The reaction [C2H5S]* + Ru(tmm)(CO)3 → [C2H5S]Ru(tmm)(CO)2* + CO (Ru(tmm)(CO)3 = tricarbonyl(trimethylenemethane)ruthenium) at a full inhibitor layer of diethyl sulfide (bound by Et2S → C2H5S* + C2H5*; 2.2 per nm²), less one molecule per cell, on clean TiN(100) (1.78 nm² cell, gas at 10 Pa) was studied in transition-state theory on r²SCAN+rVV10 (remark: not checked against measurements; a spectator ligand has slipped on or left its metal; an unconfirmed saddle; the separated products may be too high; the top may be a constrained point on the way into the layer; with estimated vibrations), where its log10 of the site-normalized net reaction rate in s⁻¹ at 150 °C, with competing channels neglected equals -8.0, its log10 of the site-normalized net reaction rate in s⁻¹ at 250 °C, with competing channels neglected equals -6.9 and its log10 of the site-normalized net reaction rate in s⁻¹ at 350 °C, with competing channels neglected equals -6.2.

The reaction [C7H17NO2Si]H* + Hf(NMe2)4 → [C7H17NO2Si]Hf(NMe2)3* + HNMe2 (Hf(NMe2)4 = tetrakis(dimethylamido)hafnium) at a full inhibitor layer of (3-aminopropyl)triethoxysilane (bound by APTES + H* → SiC7H18NO2* + C2H6O; 1.7 per nm²), less one molecule per cell, on amorphous HfO2 surface bearing 6.7 OH groups per nm² (1.19 nm² cell) was studied in r²SCAN+rVV10 (remark: one patch of a glass that a learned potential made; the reference layer relaxed to a lower form), where its shorter active H-N distance in the transition state equals 1.23 Å, its larger reactive H-N separation at the transition state equals 1.42 Å, its shorter active Hf-N distance in the transition state equals 2.19 Å and its larger reactive Hf-N separation at the transition state equals 3.11 Å.

Within r²SCAN+rVV10, HfCl4 adsorbed on a full inhibitor layer of butanethiol (bound by BuSH → C4H9S* + ½ H2; 6.1 per nm²), less one molecule per cell, on bare W(110) surface (1.48 nm² cell) (remark: not checked against measurements; the reference layer relaxed to a lower form) is found to have a molecular ΔE_ads (negative for binding) of -0.44 eV.

The reaction C3H8ClSi* + H2O → SiMe3Cl + OH* at a full inhibitor layer of chlorotrimethylsilane (bound by SiMe3Cl → SiC3H8Cl* + ½ H2; 2.5 per nm²) on bare Ru(0001) surface (1.57 nm² cell) was studied in RPBE//r²SCAN+rVV10 (remark: r2SCAN+rVV10 missed its lab check on layers' densities and losses; a barrierless path may exist; a higher saddle may lie on the way; other bonds change too; some of the layer's molecules broke further as it was packed), where its saddle-point energy relative to the isolated reactants equals 0.65 eV and its max ΔE‡ from a minimum on the path equals 0.64 eV.